| Crystal | Case | Method | Remark | Segregation energy from a substitutional site in bulk Rh (negative if bound) (most stable site) [eV] |
|---|---|---|---|---|
| Zr at the Σ3 (112)[1-10] symmetric tilt grain boundary in fcc Rh | one solute atom per 0.71 nm² | GGA-PBEsol | the same calculation in r2SCAN missed its lab check | -0.42 |
| Ru at the coincidence-lattice interface between Rh(111) and Si-terminated 3C-SiC(111) | area per solute 0.75 nm², supercell with 4:3 surface cells, rotation angle 30°, in-plane strains in SiC of 0.7% and 0.7% | r²SCAN | not checked against measurements; an idealized interface, with no sites tried inside the SiC | 0.00 |